Relaxed structures from a DFT study of interstitial O near the interface of amorphous Al2O3 on amorphous InGaZnO4

They can include metastable forms and reference structures, such as a clean host or a free molecule. Learned potentials proposed many of the starting structures, and made any amorphous part.

A periodic cell (Al104Ga40In40O317Zn40, charge -2), relaxed in HSE06:
541
Lattice="11 11 0 -11 11 0 0 0 25.6374" pbc="T T T"
O 5.303 6.932 0.066
Ga -2.684 3.732 0.223
O -3.431 9.46 0.228
O 0.239 9.916 0.229
O 0.245 20.902 0.197
Ga -2.729 14.715 0.262
In 2.507 3.849 0.435
In 2.576 14.963 0.507
O -5.322 7.21 0.627
Zn -4.136 11.217 0.621
Zn -7.48 11.518 0.647
Zn 6.934 11.254 0.681
Zn 3.52 11.574 0.656
Ga -5.451 16.189 0.946
Ga -5.322 5.322 1.047
O -1.992 16.267 0.982
O -2.097 5.328 1.06
In -0.124 6.102 1.095
In 3.413 7.358 1.072
In -7.446 7.534 1.06
O 1.307 7.706 1.116
In -1.605 9.058 1.072
O -5.196 14.166 1.099
In -0.036 17.137 1.092
O 1.399 18.703 1.105
In -1.891 19.935 1.125
O 5.791 14.238 1.164
O 3.716 5.259 1.349
O 3.827 16.411 1.299
O -1.948 2.684 1.586
Zn -0.038 2.874 1.63
O 7.177 8.055 1.605
O -7.7 9.811 1.59
O 3.297 9.871 1.581
O -7.976 13.168 1.623
O -1.957 13.655 1.594
Zn -0.049 13.896 1.623
O 0.333 0.947 1.702
O 0.376 11.96 1.738
O 3.045 13.221 1.66
Zn -9.6 9.654 1.774
Zn 1.443 9.653 1.808
O 0.816 4.504 2.207
O 0.907 15.485 2.175
O -5.219 11.279 2.29
O 5.803 11.277 2.356
O -1.291 7.49 2.521
O -2.163 10.519 2.52
O 8.731 10.553 2.515
Ga -5.215 13.105 2.539
Ga 5.745 13.115 2.543
O -1.211 18.428 2.508
O -4.649 16.47 2.664
O -4.643 5.58 2.836
Zn -2.494 16.741 2.817
Zn -2.577 5.787 2.925
O 4.298 7.709 2.948
O -6.718 7.718 3.069
Ga -0.601 11.262 3.117
Ga 10.32 11.266 3.052
In 6.346 7.542 3.44
In 4.208 9.88 3.445
Ga -8.149 13.036 3.433
Zn -2.18 2.862 3.482
O 0.465 9.714 3.516
In -6.745 9.897 3.454
Ga 2.81 13.021 3.456
Zn -2.156 13.821 3.51
O 0.403 20.735 3.484
O 1.279 6.781 3.769
O -3.846 13.016 3.771
O 7.107 13.104 3.787
O 1.146 17.718 3.754
Ga 1.399 4.916 3.939
Ga -0.14 7.924 3.914
O -6.399 13.669 3.854
O 4.571 13.678 3.884
Zn 4.974 15.685 3.928
Ga -0.181 18.96 3.92
Zn -5.926 15.812 4.022
Ga 1.356 15.879 3.964
In -3.618 10.902 4.12
In 7.31 10.955 4.127
O -8.087 11.368 4.156
O 2.898 11.377 4.211
O -1.704 15.522 4.23
O 1.621 3.014 4.323
O -1.735 4.538 4.261
In -5.008 7.338 4.26
Zn 2.937 18.112 4.322
O -4.984 9.394 4.391
O 1.595 14.021 4.353
O -0.916 1.452 4.454
Zn 3.158 7.065 4.487
O 5.953 9.377 4.513
O -0.892 12.44 4.497
O 3.24 5.11 4.573
O 3.215 16.162 4.586
O -3.128 17.922 4.753
O -3.144 6.903 4.968
Zn -9.403 10.201 5.022
O -8.039 8.852 5.141
Zn 1.672 10.078 5.092
O 3.151 8.86 5.163
O -2.277 10.092 5.523
O 8.693 10.111 5.471
Ga -5.323 13.383 5.457
Ga 5.724 13.469 5.478
O -4.792 15.152 5.468
O 6.147 15.278 5.505
Zn 0.115 2.986 5.626
O -0.427 8.072 5.682
Zn 0.119 13.985 5.681
O -0.415 19.14 5.7
In -2.86 16.066 5.839
O 0.835 4.902 5.852
In -2.792 5.02 5.937
O 5.128 6.702 5.873
O -4.453 11.867 5.916
O 0.848 15.939 5.914
O 6.688 12.009 5.966
O -5.985 6.868 6.109
In -2.461 19.217 6.333
In 2.777 4.044 6.373
In 9.763 11.556 6.444
In 2.788 15.09 6.413
In -2.381 8.229 6.502
In 4.774 8.567 6.547
In -1.188 11.514 6.498
O -6.854 13.339 6.585
O 4.185 13.402 6.594
Zn 0.211 6.514 6.705
O -10.21 10.747 6.721
O 0.836 10.701 6.737
Zn 0.211 17.581 6.691
In -7.139 8.339 6.94
O -1.247 2.604 7.036
Zn 2.789 11.989 7.039
Zn -8.241 11.963 7.108
O -1.208 13.568 7.069
O 1.495 2.535 7.173
O 4.341 10.548 7.182
O 1.527 13.555 7.182
O -1.69 6.322 7.343
O -6.848 10.426 7.304
Zn -5.407 16.436 7.308
O -1.738 17.386 7.261
Zn -5.381 5.424 7.359
O 6.88 8.82 7.566
O 1.683 18.729 7.627
O 1.504 7.604 7.657
In -4.6 10.837 7.661
In 6.455 10.962 7.701
O -3.575 15.434 7.715
O -3.592 4.423 7.773
O -3.953 8.822 7.783
Ga 0.806 20.353 7.947
O 3.997 4.512 7.993
Ga 0.835 9.276 7.954
O -2.546 11.442 8.147
O 3.991 15.535 8.053
O 8.494 11.431 8.164
In -2.893 13.585 8.476
In 8.121 13.582 8.502
Ga -6.555 13.742 8.545
Ga 4.428 13.734 8.572
O 4.3 8.332 8.714
O -0.859 9.132 8.725
O -4.894 12.903 8.653
O 6.117 12.929 8.716
O -0.85 20.134 8.745
In 0.259 3.045 8.8
In 0.254 14.017 8.814
Zn -2.517 16.561 8.94
Zn -2.485 5.54 8.998
O -6.806 8.352 9.028
Ga 3.929 10.187 9.008
O -7.644 12.203 9.129
O 3.379 12.163 9.052
O 5.982 6.119 9.231
Ga -7.099 10.254 9.191
O -5.075 6.134 9.255
Zn 2.467 7.459 9.284
O 2.08 9.778 9.286
O -9.012 9.819 9.361
O -0.003 1.161 9.638
O -1.563 3.814 9.626
In -4.689 8.159 9.632
In 6.293 8.162 9.572
O 0.023 12.109 9.602
O -1.565 14.844 9.604
Zn 2.244 18.624 9.578
O 5.736 10.351 9.735
O -5.282 10.393 9.781
O 1.686 3.944 9.983
In -1.587 10.929 9.977
In 9.434 10.929 10.005
O 1.658 14.925 10.021
Zn 1.755 11.497 10.119
O -2.675 7.078 10.229
Ga -0.991 7.918 10.176
Zn -9.29 11.558 10.185
O -2.69 18.121 10.189
Ga -1.014 18.943 10.199
Ga 4.684 16.311 10.323
Ga 4.771 5.318 10.356
O 0.483 6.923 10.421
O 4.499 14.45 10.386
O -6.452 14.468 10.362
O 0.481 17.954 10.423
Zn -4.819 12.247 10.549
Zn 6.16 12.208 10.582
O -2.871 12.512 10.58
O 8.115 12.468 10.608
O 3.322 6.51 10.675
O 3.216 17.451 10.754
Ga 2.883 3.084 11.161
Ga 2.846 14.053 11.204
O -1.257 9.382 11.345
O -1.244 20.396 11.379
In 1.191 5.378 11.583
In 1.181 16.353 11.62
In -1.803 2.837 11.715
O 2.198 12.426 11.717
In -1.788 13.869 11.715
O -8.788 12.491 11.757
O -7.617 9.378 11.868
O 3.39 9.372 11.903
O -5.553 5.936 11.997
O 5.479 5.957 12.015
Zn -3.454 6.265 11.96
Ga -6.771 7.527 11.976
Ga 4.241 7.556 11.982
O -5.105 8.492 11.95
O 5.905 8.515 11.966
Zn -3.449 17.298 11.964
O -0.041 3.7 12.181
O -5.719 12.222 12.227
O 5.289 12.217 12.264
O -0.047 14.715 12.261
O -2.845 4.52 12.416
Zn -5.995 10.34 12.408
O -2.873 15.538 12.389
O 2.858 4.357 12.458
Zn 4.98 10.341 12.467
O 2.832 15.295 12.528
O -0.855 12.114 12.808
O -0.826 1.158 12.87
Ga 1.002 1.333 13.127
Ga -1.2 8.92 13.125
Ga 0.972 12.258 13.077
O -2.704 7.741 13.224
O -2.695 18.759 13.229
Ga -1.2 19.944 13.171
Zn 4.348 4.968 13.448
Ga -8.702 9.127 13.36
Ga 2.284 9.098 13.364
Zn 4.372 15.913 13.422
O 3.304 7.316 13.522
O 0.553 8.256 13.455
O 3.29 18.361 13.52
O 0.559 19.298 13.474
O 0.592 5.593 13.668
Ga 5.956 13.049 13.726
Ga -5.066 13.06 13.688
O 0.571 16.635 13.663
Ga -4.314 8.429 13.761
Ga 6.691 8.442 13.778
O -3.218 13.197 13.782
O 7.808 13.2 13.833
Al 0.008 3.991 13.926
O -9.424 10.791 13.944
O 1.542 10.742 13.953
O -5.134 14.863 14.005
O 5.893 14.856 14.014
Al -3.22 4.064 14.079
O -4.756 10.178 14.071
O 6.264 10.195 14.095
Al 0.073 15.001 14.052
Al -3.236 15.068 14.051
O 1.051 13.553 14.331
O 1.05 2.658 14.38
O -1.496 9.927 14.61
Al 0.663 6.957 14.679
O 9.495 9.935 14.66
Al 0.646 17.99 14.692
In -1.694 12.067 14.782
In 9.317 12.061 14.839
O -1.544 14.814 14.835
O -1.504 3.866 14.867
O -3.515 16.581 15.041
O -3.519 5.57 15.057
O -7.879 9.23 15.125
O 3.12 9.21 15.117
O -5.245 7.599 15.223
O 5.749 7.606 15.23
Al -7.339 7.5 15.333
O 4.157 5.701 15.398
Al 3.671 7.502 15.353
O -5.687 12.453 15.366
O 5.33 12.456 15.401
O 4.143 16.69 15.354
O -0.788 7.214 15.622
Al 1.968 10.416 15.706
Al -9.026 10.452 15.687
Al -4.819 10.93 15.664
Al 6.201 10.934 15.697
O -0.789 18.246 15.664
Al -5.159 5.664 15.837
O 2.001 6.763 15.753
Al -5.141 16.679 15.842
O 1.994 17.766 15.755
O 3.087 3.434 15.907
O 3.092 14.397 15.869
Al 1.415 2.563 16.149
Al -2.35 6.477 16.08
Al -1.146 8.953 16.059
Al 1.42 13.518 16.09
O 0.684 15.264 16.115
Al 2.469 16.042 16.101
Al -2.363 17.495 16.08
Al -1.167 19.98 16.147
Al 2.511 5.087 16.2
O -3.179 11.307 16.205
O 7.833 11.314 16.253
O -8.746 12.027 16.325
O 2.25 11.995 16.329
O -0.45 1.895 16.45
O 0.727 4.291 16.441
O -2.79 8.237 16.381
O 8.176 8.243 16.373
O 0.481 9.626 16.408
O -0.457 12.87 16.434
Al -6.388 13.757 16.429
O 0.49 20.675 16.38
Al 4.595 13.738 16.466
Al -1.147 3.588 16.709
Al -1.16 14.566 16.655
O -5.461 9.743 16.788
O 5.537 9.756 16.795
O -5.22 15.082 16.777
O 5.753 15.083 16.8
Al -4.475 8.209 16.926
Al 6.497 8.217 16.948
O -2.074 5.135 17.22
O -2.902 13.78 17.224
O 8.086 13.798 17.244
O -2.065 16.123 17.188
O -7.038 7.66 17.295
O -4.339 6.383 17.363
O 4.014 7.68 17.351
O -4.329 17.38 17.372
Al -3.706 4.304 17.64
Al -3.688 15.288 17.624
O 2.728 10.143 17.673
O -8.263 10.166 17.684
Al -6.802 9.305 17.839
Al -3.088 12.13 17.764
Al 7.89 12.153 17.808
Al 4.221 9.343 17.891
O -6.686 12.919 17.933
O 2.528 16.21 17.87
O 2.622 5.269 17.965
O 4.273 12.898 17.97
O 1.545 2.548 18.132
Al 1.015 9.542 18.124
O 1.535 13.571 18.072
Al 0.993 20.584 18.086
Al 2.619 12.029 18.182
Al -8.358 12.055 18.163
Al 2.728 17.877 18.331
Al 1.131 4.338 18.521
Al 2.866 6.913 18.496
O -0.684 14.497 18.497
O -0.839 20.079 18.496
O -0.717 3.482 18.55
O 1.436 7.917 18.626
O -0.769 9.064 18.606
O -4.5 11.515 18.639
Al 1.145 15.299 18.625
O 1.362 18.944 18.551
Al -0.111 1.787 18.705
O -4.259 8.485 18.704
O 6.746 8.5 18.72
O 6.482 11.548 18.674
O -1.659 11.785 18.732
Al -0.107 12.782 18.651
O -10.132 11.188 18.848
O 0.883 11.198 18.826
O 9.329 11.792 18.759
O 0.086 5.741 18.882
O 0.106 16.735 18.867
Al -3.79 6.776 19.149
Al -3.802 17.803 19.144
Al -1.551 16.031 19.213
O -3.54 4.738 19.344
Al -1.547 5.032 19.263
Al -0.283 7.415 19.309
O -3.5 15.681 19.328
O -2.063 17.82 19.307
Al -0.314 18.419 19.251
O -2.061 6.825 19.375
Al -5.868 12.482 19.467
Al 5.083 12.462 19.516
O -6.449 9.331 19.619
O 4.572 9.49 19.612
Al 9.453 10.267 19.64
Al -1.5 10.29 19.658
Al -4.613 9.946 19.783
Al 6.344 9.94 19.832
O -7.639 11.862 19.878
O 3.442 17.746 19.946
O 3.307 11.848 19.957
O 3.547 6.758 20.131
O 1.823 4.259 20.325
O -5.067 6.388 20.331
O 1.861 15.248 20.337
O 6.032 6.332 20.377
O 0.446 12.915 20.446
O -4.991 13.768 20.443
O 5.928 13.836 20.434
O 0.419 1.874 20.489
O 7.981 10.136 20.517
O -2.998 10.155 20.489
Al -6.162 7.758 20.734
Al -10.053 11.159 20.729
Al 1.003 11.203 20.714
O -8.942 9.733 20.825
O 2.013 9.714 20.823
Al -4.797 15.576 20.786
Al 6.128 15.637 20.784
Al -7.256 10.441 20.933
O -5.421 11.324 20.869
O 5.626 11.388 20.94
O -1.242 15.72 20.948
O -1.242 4.676 20.987
O 0.133 7.445 21.026
Al 3.725 10.334 21.006
O 0.102 18.462 20.974
Al 2.927 5.423 21.081
O -0.558 10.413 21.089
Al 2.926 16.48 21.051
O -0.571 21.312 21.061
Al 4.97 7.489 21.259
Al 1.271 3.01 21.449
O -4.795 8.771 21.434
O 6.204 8.795 21.524
Al 1.287 14.007 21.471
O 4.361 4.491 21.611
O 4.353 15.598 21.643
Al 0.07 5.765 21.842
Al 1.681 8.163 21.805
Al -4.387 12.629 21.794
Al 6.545 12.734 21.781
Al 0.03 16.795 21.818
Al 1.649 19.157 21.763
O -7.388 8.251 21.993
O 3.604 8.443 22.115
Al -3.407 9.608 22.115
O 1.858 6.281 22.194
Al 7.609 9.614 22.164
O -2.748 13.342 22.227
O 8.215 13.328 22.248
O 1.808 17.282 22.151
O -3.835 4.857 22.294
O -3.827 15.855 22.331
Al -2.166 4.152 22.421
Al -2.142 15.228 22.408
O -10.022 11.388 22.532
O 1.034 11.461 22.521
O -8.348 13.401 22.458
O 2.673 13.482 22.509
O 0.478 3.993 22.644
O 0.422 14.985 22.629
O -7.155 10.915 22.732
O 3.908 10.974 22.794
Al -0.384 10.255 22.86
Al -6.885 14.282 22.861
Al 4.12 14.394 22.919
Al -0.412 21.178 22.86
O 5.119 6.671 22.981
O -1.946 9.09 22.973
O -4.003 11.092 22.983
O -1.933 20.017 22.951
O -1.192 5.988 23.083
O 7.073 11.149 23.073
O -5.426 13.313 23.089
O 5.594 13.438 23.124
O -1.253 16.945 23.092
O 0.74 8.864 23.279
Al -8.566 11.814 23.285
Al 2.488 11.871 23.305
O 0.753 19.812 23.258
O -5.977 6.472 23.589
Al -6.866 7.935 23.628
Al -4.437 5.767 23.697
Al -1.731 7.482 23.739
Al -5.658 10.849 23.686
Al -4.483 16.853 23.694
Al 4.183 7.984 23.76
Al 5.377 10.831 23.799
Al 8.451 12.394 23.773
Al -2.297 12.72 23.833
Al -1.781 18.448 23.815
O 9.945 11.488 24.109
O -1.714 3.653 24.183
O -3.431 7.173 24.167
O -5.634 9.146 24.217
O -1.002 11.538 24.152
O -1.694 14.528 24.175
Al 0.051 3.915 24.311
Al 0.092 14.915 24.321
O -3.466 18.183 24.304
O 5.362 9.167 24.409
O -6.963 14.48 24.62
O 4.03 14.498 24.681
O 2.766 7.981 24.768
O 2.82 19.084 24.754
O -8.886 11.556 24.948
Al 0.996 8.394 25.003
O 2.118 11.553 24.956
Al -5.298 13.632 24.958
Al 5.696 13.687 25.016
O -4.4 15.571 24.996
Al 1.003 19.415 25.013
O -4.356 4.616 25.083
O -3.508 12.947 25.131
O 0.971 5.103 25.214
O -0.775 7.676 25.224
Al -4.453 8.225 25.17
O -5.828 11.8 25.186
O 5.179 11.867 25.239
O 7.479 12.989 25.152
O 1.017 16.112 25.191
O -0.762 18.654 25.246
O 0.537 2.555 25.325
O 0.535 13.564 25.346
Al 0.375 0.706 25.462
Al 6.586 8.242 25.512
O 7.686 9.737 25.467
Al 0.416 11.744 25.497
